First-principles data

Within r2SCAN+SOC, Ir2NpSi2 (space group P4/nmm, tetragonal) (+1.5% axial strain in the [001] direction) (remark: not the ground state) is found to have a near-Fermi-level density of states (DOS, window half-width ≈ 0.2 eV) of 0.620 states/eV per atom, a largest atomic spin magnetic moment of 3.321 μ_B and a maximum absolute m_orb over all atomic sites of 2.290 μ_B. Within HSE06 hybrid DFT, Ni4Rh3PdAs2P2 (space group Pmm2, orthorhombic) (remark: doubtful: it includes the strain energy of another functional's geometry) is found to have a relative energy vs. I4mm ordering of 3.491 meV/atom. Sr3Ta2TiO9 (space group P-3m1) (-2.4% uniaxial strain along [11-20]) was studied in DFT-LDA, where its calculated energy band gap equals 0.0 eV. Within PET-OMat-S (machine-learned potential), La8P2Te4SeS (space group C2/m) is found to have an incompressibility of 60 GPa. SnZnS2 (space group P63mc) was studied in vdW-DF-cx, where its electron band mass equals 0.46 m_e. C14H18Br2At2N2 (space group P-1, triclinic) (+1.5% axial strain in the [100] direction) was studied in HSE06 hybrid DFT (remark: doubtful), where its electron band mass equals 2.64 m_e. Rh2Cu2WNb (space group Imm2, orthorhombic) was studied in r2SCAN meta-GGA, where its crystal density equals 12.00 g/cc, its average nearest-neighbour interatomic distance equals 2.545 Å, its length of lattice vector a equals 4.715 Å, its lattice constant b equals 5.163 Å, its unit-cell parameter c equals 6.931 Å and its average distance from the Cu site to its 6 nearest neighbors equals 2.427 Å. Within DFT (PBEsol), Ga5RuU (space group P4/mmm, tetragonal) (remark: not the ground state) is found to have a near-Fermi-level density of states (DOS, window half-width ≈ 0.2 eV) of 0.840 states/eV per atom and a spin polarisation of the electronic states near the Fermi level of 5.39 %. Within r2SCAN+rVV10, InPt3Sc4 (space group R-3m, rhombohedral) is found to have a cell volume per atom of 19 Å3/atom. Ti2ZrBa3O9 (space group Cmmm, orthorhombic) (external pressure of 6 GPa) was studied in PET-MAD-S 1.6 (machine-learned potential), where its cell volume per atom equals 13 Å3/atom. Within HISS, NiCu2SrF8 (space group P2/m, monoclinic) (remark: not the ground state) is found to have a largest atomic spin magnetic moment of 1.823 μ_B. CsCl-type InRh (space group Pm-3m, cubic) ((001) in-plane biaxial strain of +1.5%) was studied in DFT (PBEsol), where its near-Fermi-level density of states (DOS, window half-width ≈ 0.2 eV) equals 0.523 states/eV per atom, its mean carrier speed at the Fermi energy equals 4.186 10⁵ m/s, its strain energy E_s equals 0.647 meV/atom and its mean in-plane normal stress in the tension-positive convention equals 1.762 GPa. Within DFT (PBEsol), Al2In4N3Sb3 (space group P3m1, trigonal) (in the unit cell of In4Al2N3As3) is found to have a calculated energy band gap of 0.0 eV. Within DFT (PBEsol), Al2CoW2Nb (space group Pmma, orthorhombic) (remark: without LO-TO splitting) is found to have an ω_max(Γ) of 392 cm^-1. Ag2HgSnTe4 (space group Pmm2) was studied in SevenNet-0 (machine-learned potential), where its cell volume per atom equals 35 Å3/atom. Within r2SCAN meta-GGA, Al8Ni2Nb (space group Immm, orthorhombic) ((100) in-plane biaxial strain of +1.5%) (remark: doubtful: the average over energy may be far from the value at the Fermi level itself, and can even change the other way) is found to have a near-Fermi-level density of states (DOS, window half-width ≈ 0.4 eV) of 0.294 states/eV per atom.